DFT results

Task: estimate the CAM-B3LYP result for rock-salt silver bromide (Fm-3m) (on the r2SCAN structure).
Answer: theoretical band gap 4.77 eV
Measurements on it find a band gap of 2.8 eV (probably from optical gap).

Task: estimate the r²SCANh result for wurtzite gallium nitride (on the r2SCAN structure).
Answer: theoretical band gap 3.07 eV
Experimentally, GaN (P63mc) has a band gap of 3.3 eV (wurtzite).

Q: What does evGW0 give for cadmium tetraphosphide (P21/c) (on the r2SCAN structure)?
A: The theoretical band gap is 1.11 eV.
Experiment gives CdP4 (P21/c) a band gap of 1.0 eV (monoclinic).

Q: What does r²SCAN+rVV10, corrected for spin-orbit coupling give for W2BiSmO9 (Pnma) (remark: 4f levels left out)?
A: The theoretical band gap is 3.38 eV.